Simulation summary

Within r2SCAN, monoclinic BeP2 (beryllium diphosphide) (#15) is found to have a mean static permittivity of 9.3, a mean polar phonon of 71 meV and a mean phonon of 49 meV.
Within r2SCAN, orthorhombic ordered CdSe0.25S0.75 (#31) is found to have a mean static permittivity of 9.0, a mean polar phonon of 34 meV and a mean phonon of 20 meV.